DFT results

r2SCAN meta-GGA run on ordered In0.25Ga0.75As (Amm2), neutral missing arsenic atom (V(As)) (next to 4 Ga), 32-atom simulation cell, with respect to the elemental phases finished: formation energy = 3.84 eV
MACE-MPA-0 (machine-learned potential) run on InGaAl2O6 (R3), neutral Al vacancy (site 2 of 2), 40-atom cell, from the pure elements finished: formation energy = 11.03 eV
DFT (PBEsol) run on ordered In0.5Al0.5N (P3m1), neutral missing nitrogen atom (V(N)) (next to 3 Al and 1 In), 36-atom simulation cell, with respect to the elemental phases finished: formation energy = 3.90 eV
PET-OMat-S+D3(BJ) (machine-learned potential) run on YSc5In2N8 (R3m), neutral Cu interstitial, 48-atom cell, from the pure elements finished: formation energy = 4.25 eV
optB88-vdW run on HfZr2Ti3N6 (P1), neutral N vacancy (next to 1 Hf, 3 Ti and 2 Zr), 36-atom cell, from the pure elements (remark: doubtful: it includes the strain energy of another functional's geometry) finished: formation energy = 3.53 eV
DFT (PBEsol) run on ScTiN2 (R-3m), neutral antisite titanium on the scandium sublattice (Ti(Sc)), 28-atom simulation cell, with respect to the elemental phases finished: formation energy = 0.46 eV
DFT (PBE) run on SrMg2Sb2 (P-3m1), neutral missing strontium atom (V(Sr)), 30-atom simulation cell, with respect to the elemental phases (remark: doubtful) finished: formation energy = 3.98 eV
PET-MAD-S 1.6 (machine-learned potential) run on ZnCd2Se2Te (P3m1), neutral antisite zinc on the tellurium sublattice (Zn(Te)), 24-atom simulation cell, with respect to the elemental phases finished: formation energy = 3.65 eV
DFT (PBE) run on PbWO4 (C2/c), neutral W-on-Pb antisite, 24-atom cell, from the pure elements (remark: doubtful: it includes the strain energy of another functional's geometry) finished: formation energy = 4.00 eV
DFT (PBE) run on ordered Cd0.5Hg0.5Te (P3m1), neutral antisite cadmium on the tellurium sublattice (Cd(Te)) (next to 1 Cd and 3 Hg), 36-atom simulation cell, with respect to the elemental phases (remark: doubtful: it includes the strain energy of another functional's geometry) finished: formation energy = 1.83 eV
DFT (PBE) run on RhCoAl2 (P4/mmm), neutral missing aluminum atom (V(Al)), 32-atom simulation cell, with respect to the elemental phases finished: formation energy = 2.84 eV
PBE+D4 run on GaAl5N3As3 (P3m1), neutral antisite aluminum on the arsenic sublattice (Al(As)) (next to 1 Al and 3 Ga), 48-atom simulation cell, with respect to the elemental phases (remark: doubtful: it includes the strain energy of another functional's geometry) finished: formation energy = 1.36 eV
PBE+D3(BJ) run on NbWS4 (Pmma), neutral antisite tungsten on the niobium sublattice (W(Nb)), 24-atom simulation cell, with respect to the elemental phases finished: formation energy = 0.62 eV
DFT (PBEsol) run on ordered Ga0.2Al0.8 (P-1), neutral missing aluminum atom (V(Al)) (next to 9 Al and 3 Ga), aluminum-rich, 35 atoms/cell finished: formation energy = 0.62 eV
DFT (PBE) run on KAu4Sn2 (I4/mcm), neutral interstitial potassium (K(i)), 28-atom simulation cell, with respect to the elemental phases finished: formation energy = 0.67 eV
DFT (PBEsol) run on TiNbCN (R3m), neutral N vacancy, 28-atom cell, from the pure elements finished: formation energy = 2.04 eV
SevenNet-0+D3(BJ) (machine-learned potential) run on demicheleite-(Cl) (BiSCl), neutral antisite sulfur on the chlorine sublattice (S(Cl)), 24-atom simulation cell, with respect to the elemental phases finished: formation energy = 1.58 eV
PET-OMat-S (machine-learned potential) run on D023 ZrAl3, neutral antisite zirconium on the aluminum sublattice (Zr(Al)) (site 2 of 3), zirconium-rich, 32 atoms/cell finished: formation energy = 0.07 eV
r2SCAN meta-GGA run on Cd2HgS3 (I-4m2), neutral missing mercury atom (V(Hg)), 30-atom supercell at +1% equibiaxial strain parallel to (001), pure elements as reservoirs (remark: doubtful: it includes the strain energy of another functional's geometry) finished: formation energy = 2.97 eV
r2SCAN meta-GGA run on Mg5ZnO6 (Cm), neutral missing magnesium atom (V(Mg)) (site 4 of 5), 36-atom simulation cell, with respect to the elemental phases finished: formation energy = 8.75 eV
PBE+D3 run on BiSb3Se2Te4 (Cm), neutral Sb vacancy (site 1 of 3), 30-atom cell, from the pure elements (remark: doubtful: it includes the strain energy of another functional's geometry) finished: formation energy = 1.56 eV
AM05 run on MoReS2Te2 (Imm2), neutral missing sulfur atom (V(S)) (next to 2 Mo and 1 Re), 24-atom simulation cell, with respect to the elemental phases (remark: doubtful: it includes the strain energy of another functional's geometry) finished: formation energy = 4.09 eV
MACE-MPA-0+D3(BJ) (machine-learned potential) run on ordered InP0.6Sb0.4 (Cm), neutral missing antimony atom (V(Sb)) (site 2 of 2), 30-atom simulation cell, with respect to the elemental phases finished: formation energy = 1.24 eV
DFT (PBE) run on Si4Ge3C (P-43m), neutral missing carbon atom (V(C)), 32-atom simulation cell, with respect to the elemental phases finished: formation energy = -0.11 eV